Calculated properties

Q: What does r²SCAN give for Hf$_{2}$MoPt (Fm$\bar{3}$m)?
A: The reflectance dip wavelength is 440 nm and the reflectivity at the dip is 46 %.

Q: What does r²SCAN give for Co2MnGe (P4/mmm)?
A: The reflectance dip wavelength is 570 nm and the reflectivity at the dip is 47 %.

Q: What does r²SCAN give for Ca2Au3Al4Sn (P-4m2)?
A: The reflectance dip wavelength is 420 nm and the reflectivity at the dip is 52 %.

Q: What does r²SCAN give for CaScIn (P6$_{3}$/mmc)?
A: The reflectance dip wavelength is 450 nm and the reflectivity at the dip is 36 %.

Q: What does r²SCAN give for YAu$_{6}$Si$_{2}$ (P4/mmm)?
A: The reflectance dip wavelength is 480 nm and the reflectivity at the dip is 48 %.

Q: What does r²SCAN give for LaIrCuSi2 (I-4m2)?
A: The reflectance dip wavelength is 480 nm and the reflectivity at the dip is 36 %.

Q: What does r²SCAN give for La2ScCu3Ge4 (P-4m2)?
A: The reflectance dip wavelength is 610 nm and the reflectivity at the dip is 50 %.

Task: estimate the r²SCAN result for Y$_{6}$PtSe$_{5}$ (C2/m).
Answer: reflectance dip wavelength 420 nm and reflectivity at the dip 18 %

Task: estimate the r²SCAN result for Sc$_{4}$Rh$_{2}$InGa (R$\bar{3}$m).
Answer: reflectance dip wavelength 580 nm and reflectivity at the dip 27 %

Q: What does r2SCAN+rVV10 give for Ba$_{2}$Sn$_{2}$S$_{5}$ (C2/m)?
A: The reflectance dip wavelength is 390 nm and the reflectivity at the dip is 20 %.

Task: estimate the r²SCAN result for Ba$_{2}$MgZn$_{7}$ (P$\bar{4}$m2).
Answer: reflectance dip wavelength 530 nm and reflectivity at the dip 53 %

Task: estimate the r²SCAN result for Sr2AgGaN (P21/m).
Answer: reflectance dip wavelength 490 nm and reflectivity at the dip 29 %

Q: What does r²SCAN give for MnCoZn (I4mm)?
A: The reflectance dip wavelength is 670 nm and the reflectivity at the dip is 42 %.

Q: What does r²SCAN give for Li$_{3}$Sc$_{3}$SnGe$_{2}$ (P$\bar{6}$2m)?
A: The reflectance dip wavelength is 410 nm and the reflectivity at the dip is 46 %.

Q: What does r²SCAN give for Y$_{5}$RuRh$_{4}$ (P4/mmm)?
A: The reflectance dip wavelength is 450 nm and the reflectivity at the dip is 34 %.

Task: estimate the r²SCAN result for Ca$_{2}$Pt$_{3}$AlSi$_{4}$ (P$\bar{4}$m2).
Answer: reflectance dip wavelength 440 nm and reflectivity at the dip 33 %

Task: estimate the r²SCAN result for Sc$_{3}$P$_{2}$Se (P6$_{3}$/mmc).
Answer: reflectance dip wavelength 650 nm and reflectivity at the dip 30 %

Q: What does r2SCAN+rVV10 give for SrIn2As (Amm2)?
A: The reflectance dip wavelength is 630 nm and the reflectivity at the dip is 51 %.

Q: What does r²SCAN give for YScPt$_{2}$ (P4/mmm)?
A: The reflectance dip wavelength is 400 nm and the reflectivity at the dip is 20 %.

Task: estimate the r²SCAN result for Sr2AgSn3 (Pmm2).
Answer: reflectance dip wavelength 420 nm and reflectivity at the dip 46 %

Task: estimate the r²SCAN result for ZrRhSn (P$\bar{6}$2c).
Answer: reflectance dip wavelength 450 nm and reflectivity at the dip 47 %

Task: estimate the r²SCAN result for Mg$_{3}$Ni (Pnma).
Answer: reflectance dip wavelength 650 nm and reflectivity at the dip 69 %

Task: estimate the r²SCAN result for ScZrCr4 (I-4m2).
Answer: reflectance dip wavelength 420 nm and reflectivity at the dip 48 %

Task: estimate the r²SCAN result for Sc$_{4}$Rh$_{5}$In (P4/mmm).
Answer: reflectance dip wavelength 440 nm and reflectivity at the dip 31 %

Q: What does r²SCAN give for Ta$_{2}$NbAu$_{2}$ (I4/mmm)?
A: The reflectance dip wavelength is 580 nm and the reflectivity at the dip is 51 %.

Q: What does r²SCAN give for SrMgAu$_{2}$Al (I$\bar{4}$m2)?
A: The reflectance dip wavelength is 440 nm and the reflectivity at the dip is 56 %.

Task: estimate the r²SCAN result for Ni$_{2}$S (C2/c).
Answer: reflectance dip wavelength 690 nm and reflectivity at the dip 51 %

Task: estimate the r²SCAN result for Ba$_{2}$TaOS$_{3}$ (Immm).
Answer: reflectance dip wavelength 750 nm and reflectivity at the dip 12 %

Q: What does r²SCAN give for Ag5Au (Cmmm)?
A: The reflectance dip wavelength is 400 nm and the reflectivity at the dip is 22 %.

Q: What does r²SCAN give for LaPdGa$_{3}$Ge (I4mm)?
A: The reflectance dip wavelength is 720 nm and the reflectivity at the dip is 52 %.

Q: What does r²SCAN give for LaPtGe (Imm2)?
A: The reflectance dip wavelength is 570 nm and the reflectivity at the dip is 44 %.

Q: What does r²SCAN give for La$_{3}$Pd$_{3}$Cu$_{2}$ (Cmcm)?
A: The reflectance dip wavelength is 530 nm and the reflectivity at the dip is 45 %.